Calculated properties

- SnGe2S6 in C2/c, no. 15: r2SCAN+rVV10 shear modulus 15.9 GPa, E-modulus 39.6 GPa, lateral contraction ratio ν 0.24, mass per unit volume 3.46 g/cc, K 25.0 GPa, elastic anisotropy index Aᵁ 2.0
- ZrPd7Ge2 in I4/mmm, no. 139: r2SCAN shear modulus 59.8 GPa, E-modulus 160 GPa, lateral contraction ratio ν 0.34, mass per unit volume 10 g/cc, K 166 GPa, elastic anisotropy index Aᵁ 0.28
- BaMg2IrAl in P4/mmm, no. 123: r2SCAN shear modulus 32.4 GPa, E-modulus 82.6 GPa, lateral contraction ratio ν 0.27, mass per unit volume 5.33 g/cc, K 60.1 GPa, elastic anisotropy index Aᵁ 3.4
- Y4Sb2TeSe in P2/m, no. 10: r2SCAN+rVV10 shear modulus 41.5 GPa, E-modulus 104 GPa, lateral contraction ratio ν 0.25, mass per unit volume 5.98 g/cc, K 69.5 GPa, elastic anisotropy index Aᵁ 1.4